wurtzite GaN (P63mc), As on N's site next to Zn on Ga's site, charge 0, spin 1/2, about Cs symmetry, nucleus: Ga with 3 N at 1.92 to 1.94 Å and 1 As at 2.28 Å, 2.28 Å from the atom with the most spin, mean of 2 alike | PBEsol on HSE06 geometries (remark: the isotropic part lacks core polarization) | ⁶⁹Ga isotropic hyperfine coupling: -26.3 MHz | Ga-69 dipolar hyperfine constant A_dip (A∥ = A_iso + 2A_dip): 3.55 MHz
interstitial F in amorphous In-Zn oxide (In:Zn = 2:1), at a site where it rests at charge -1 as a fluoride ion, with F bonded to Zn at 1.91 Å, Zn at 2.22 Å, In at 2.37 Å, Fermi level at the conduction band minimum, against ½F2 | r2SCAN meta-GGA (remark: a learned potential made the glass; not checked against measurements; one site in one model; includes a lasting rearrangement of the glass) | formation energy of the defect in the -1 charge state: -2.90 eV